PBEsol run on monoclinic Hf3SnO8 (space group #3) finished: energy of mixing from SnO2 and HfO2 in the Pbcn structure = 9.818 meV/atom